Calculated properties

4H-SiC, beryllium atom occupying a silicon lattice site next to a vanadium atom occupying a silicon lattice site, 4H polytype, charge -2, spin 1/2, on the hexagonal site of Si and the quasi-cubic site of Si, about Cs symmetry, nucleus: C with 2 Si at 1.83 Å, 1 V at 1.85 Å and 1 Be at 1.96 Å, 1.85 Å from the atom with the most spin by PBEsol on HSE06 geometries => ¹³C Fermi contact term a -17.5 MHz, ¹³C anisotropic hyperfine parameter b (A∥ = a + 2b) -2.36 MHz, net unpaired spin inside the atomic Voronoi polyhedron -0.040 electrons
β-Ga2O3 (C2/m, no. 12), magnesium atom occupying a gallium lattice site (Mg(Ga)), Ga site with CN = 6, q = -1, Cs defect geometry by PBEsol at r2SCAN's lattice => average distance between the defect Mg atom and 3 neighboring O atoms 2.014 Å